Compound; Space group; System; Functional; Remark; Result
Al₄In₂N₃As₃; Cm, no. 8; -; PET-OMAD-S (machine-learned potential); -; lowest zone-center optical phonon frequency (negative if imaginary) 45.33 1/cm
wurtzite CdTe; -; -; Stillinger-Weber (force field); -; lowest zone-center optical phonon frequency (negative if imaginary) 53.32 1/cm
Fe₈Pd₂CoMn; I4mm, no. 107; -; MACE-MPA-0 (machine-learned potential); -; lowest zone-center optical phonon frequency (negative if imaginary) 104.2 1/cm
VTi₄N₄; I4/m, no. 87; -; PET-OMat-S (machine-learned potential); -; lowest zone-center optical phonon frequency (negative if imaginary) 187.3 1/cm
HfFeCd4; F-43m; -; GGA-PBEsol; not the ground state; lowest zone-center optical phonon frequency (negative if imaginary) -44.88 1/cm
SnMg₂SiN₄; I-4, no. 82; +1% axial strain in the [001] direction; GGA-PBEsol; -; "lowest zone-center optical phonon frequency (negative if imaginary) 223.7 1/cm; ε∞ (isotropic average) 5.231; n_avg (long-wavelength limit, mean over directions) 2.287; ne − no 0.092"
C₅H₅NO₃S; P2₁/c, no. 14; pressurized to 2 GPa; r2SCAN+D3(BJ); -; lowest zone-center optical phonon frequency (negative if imaginary) 28.47 1/cm
MnWAs; P4/nmm, no. 129; -; PET-OMat-S (machine-learned potential); not the ground state; lowest zone-center optical phonon frequency (negative if imaginary) 78.02 1/cm